Within r2SCAN+rVV10, a wurtzite AlN(0001) film sandwiched between two Cr(111) electrodes under short-circuit boundary conditions (8 cation planes thick, bcc Cr strained to fit the film, abrupt single-domain model, planes counted from the interface that the polarization points away from) (remark: not checked against measurements; an electrode reconstructed) is found to have a Fermi-level density of states of cation layer 7 of 0.0034 per eV per cation and a Fermi-level density of states of cation layer 8 of 0.017 per eV per cation.
a shorted FeCAP made of (001)-oriented Pca21 ZrO₂ and (111)-oriented, titanium-terminated TiN electrodes (8 cation planes thick, rock-salt TiN strained to fit the film, abrupt single-domain model, polarization counted from cubic fluorite, with 1/2 H added for each outermost cation at its top interface, polarized toward the top interface, planes counted from the interface that the polarization points away from) was studied in r2SCAN+rVV10 (remark: not checked against measurements), where its Fermi-level density of states of cation layer 7 equals 0.059 per eV per cation and its Fermi-level density of states of cation layer 8 equals 0.30 per eV per cation.
a wurtzite Al₀.₆₇Sc₀.₃₃N(0001) film sandwiched between two Al(111) electrodes under short-circuit boundary conditions (8 cation planes thick, ordered alloy with zigzag chains of the rarer cation, fcc Al strained to fit the film, abrupt single-domain model, polarized from bottom to top, with one N vacancy in the layer of cation plane 6 from the bottom, one per 55 Å², neutral cell, planes counted from the interface that the polarization points away from) was studied in r2SCAN+rVV10 (remark: not checked against measurements; an electrode reconstructed), where its Fermi-level density of states of cation layer 7 equals 0.0093 per eV per cation and its Fermi-level density of states of cation layer 8 equals 0.062 per eV per cation.
a shorted FeCAP made of (001)-oriented Pca21 Hf₀.₅Zr₀.₅O₂ and (111)-oriented, tantalum-terminated TaN electrodes (10 cation planes thick, ordered alloy, rock-salt TaN strained to the film, abrupt single-domain model, polarization relative to cubic fluorite, planes numbered from the interface the polarization points away from) was studied in r2SCAN+rVV10 (remark: not checked against measurements; an electrode reconstructed), where its Fermi-level density of states of cation layer 7 equals 5e-05 per eV per cation, its Fermi-level density of states of cation layer 8 equals 0.00073 per eV per cation, its Fermi-level density of states of cation layer 9 equals 0.0082 per eV per cation and its Fermi-level density of states of cation layer 10 equals 0.19 per eV per cation.
Within r2SCAN+rVV10, a shorted FeCAP made of (001)-oriented Pca21 Hf₀.₅Zr₀.₅O₂ and (100)-oriented, oxygen-terminated RuO₂ electrodes (8 cation planes thick, ordered alloy, rutile RuO2 strained to fit the film, abrupt single-domain model, polarization counted from cubic fluorite, with 1/2 O added and 1/2 H added for each outermost cation at its top interface, polarized toward the top interface, planes counted from the interface that the polarization points away from) (remark: not checked against measurements) is found to have a Fermi-level density of states of cation layer 7 of 0.0019 per eV per cation and a Fermi-level density of states of cation layer 8 of 0.029 per eV per cation.
Within r2SCAN+rVV10, a hexagonal wurtzite Al₀.₆₇Sc₀.₃₃N(0001) slab between the Ti-terminated (111) surfaces of two TiN electrodes shorted together (8 cation planes thick, ordered alloy with zigzag chains of the rarer cation, rock-salt TiN strained to fit the film, abrupt single-domain model, with Al in place of all the outermost cations at its top interface, polarized away from the top interface, planes counted from the interface that the polarization points away from) (remark: not checked against measurements; the electrode is strained by up to 5.6%) is found to have a Fermi-level density of states of cation layer 7 of 0.0072 per eV per cation and a Fermi-level density of states of cation layer 8 of 0.024 per eV per cation.
Within r2SCAN+rVV10, a shorted FeCAP made of (001)-oriented Pca21 ZrO₂ and W(110) electrodes (8 cation planes thick, bcc W strained to fit the film, abrupt single-domain model, polarization counted from cubic fluorite, with 1 O removed for each outermost cation at its top interface, polarized away from the top interface, planes counted from the interface that the polarization points away from) (remark: not checked against measurements) is found to have a Fermi-level density of states of cation layer 7 of 0.0065 per eV per cation and a Fermi-level density of states of cation layer 8 of 0.17 per eV per cation.
Within r2SCAN+rVV10, a shorted FeCAP made of (001)-oriented Pca21 Hf₀.₅Zr₀.₅O₂ and W(110) electrodes (8 cation planes thick, ordered alloy, bcc W strained to fit the film, abrupt single-domain model, polarization counted from cubic fluorite, with Mo in place of all the outermost cations and 1 O added for each outermost cation at its top interface, polarized away from the top interface, planes counted from the interface that the polarization points away from) (remark: not checked against measurements) is found to have a Fermi-level density of states of cation layer 7 of 0.0084 per eV per cation and a Fermi-level density of states of cation layer 8 of 0.21 per eV per cation.
a T-phase (P4mm) PbZr₀.₅Ti₀.₅O₃ (001) layer between two grounded V (001) contacts (17 cation planes thick, ending in PbO, ordered alloy, bcc V strained to fit the film, single domain, planes counted from the interface that the polarization points away from) was studied in r2SCAN+rVV10 (remark: not checked against measurements; the electrode is strained by up to 5.3%; an interface reacted), where its Fermi-level density of states of cation layer 7 equals 4.2e-06 per eV per cation, its Fermi-level density of states of cation layer 8 equals 2.2e-06 per eV per cation, its Fermi-level density of states of cation layer 9 equals 5.2e-06 per eV per cation, its Fermi-level density of states of cation layer 10 equals 2.2e-06 per eV per cation, its Fermi-level density of states of cation layer 11 equals 5e-05 per eV per cation and its Fermi-level density of states of cation layer 12 equals 4e-05 per eV per cation.
a hexagonal wurtzite Ga₀.₆₇Sc₀.₃₃N(0001) slab between the N-terminated (111) surfaces of two ZrN electrodes shorted together (8-cation-plane alloy film, zigzag-chain minority-cation order, ZrN (rock salt) strained to match, abrupt contacts, single-domain state, planes indexed from the contact P points away from) was studied in r2SCAN+rVV10 (remark: not checked against measurements; an electrode reconstructed), where its Fermi-level density of states of cation layer 7 equals 0.00068 per eV per cation and its Fermi-level density of states of cation layer 8 equals 0.0032 per eV per cation.
a shorted capacitor of polar (Pca21) Hf0.5Zr0.5O2 (001) on Ti-ended TiN(111) and under Ir(111) (8 cation planes thick, ordered alloy, rock-salt TiN and fcc Ir strained to fit the film, abrupt single-domain model, polarization counted from cubic fluorite, polarized toward the top interface, planes counted from the interface that the polarization points away from) was studied in r2SCAN+rVV10 (remark: not checked against measurements; the top electrode is strained by up to 6.9%), where its Fermi-level density of states of cation layer 7 equals 0.0051 per eV per cation and its Fermi-level density of states of cation layer 8 equals 0.078 per eV per cation.
a shorted FeCAP made of (001)-oriented Pca21 Hf₀.₅Zr₀.₅O₂ and Mo(110) electrodes (8 cation planes thick, ordered alloy, bcc Mo strained to fit the film, abrupt single-domain model, polarization counted from cubic fluorite, with V in place of all the outermost cations and 1/2 O added for each outermost cation at its top interface, polarized away from the top interface, planes counted from the interface that the polarization points away from) was studied in r2SCAN+rVV10 (remark: not checked against measurements), where its Fermi-level density of states of cation layer 7 equals 0.0075 per eV per cation and its Fermi-level density of states of cation layer 8 equals 0.16 per eV per cation.
a wurtzite Al₀.₆₇Sc₀.₃₃N(0001) film sandwiched between two Mo(110) electrodes under short-circuit boundary conditions (8 cation planes thick, ordered alloy with zigzag chains of the rarer cation, bcc Mo strained to fit the film, abrupt single-domain model, with Al in place of all the outermost cations at its top interface, polarized away from the top interface, planes counted from the interface that the polarization points away from) was studied in r2SCAN+rVV10 (remark: not checked against measurements), where its Fermi-level density of states of cation layer 7 equals 0.011 per eV per cation and its Fermi-level density of states of cation layer 8 equals 0.052 per eV per cation.
Within r2SCAN+rVV10, a T-phase (P4mm) PbZr₀.₅Ti₀.₅O₃ (001) layer between two grounded Au (001) contacts (17 cation planes thick, ending in (Zr,Ti)O2, ordered alloy, fcc Au strained to fit the film, abrupt single-domain model, planes counted from the interface that the polarization points away from) (remark: not checked against measurements) is found to have a Fermi-level density of states of cation layer 7 of 1.2e-06 per eV per cation, a Fermi-level density of states of cation layer 8 of 8.9e-08 per eV per cation, a Fermi-level density of states of cation layer 9 of 6.9e-07 per eV per cation, a Fermi-level density of states of cation layer 10 of 1.2e-07 per eV per cation, a Fermi-level density of states of cation layer 11 of 1e-05 per eV per cation and a Fermi-level density of states of cation layer 12 of 2.6e-06 per eV per cation.